Calculated properties

## interstitial H in amorphous InGaZnO4 of low density (5.24 g/cm³), 168-atom sample no. 8
hybrid DFT (HSE06) results
remark: a learned potential made the glass; the activation energy is too high, to judge by measurements
effective long-range hopping barrier with the deepest site as energy zero, charge +1: 1.61 eV

## an O vacancy in amorphous In2O3
hybrid DFT (HSE06) results
remark: a learned potential made the glass; not checked against measurements
SD across samples of the long-range migration barrier (from the deepest site), charge +2: 0.20 eV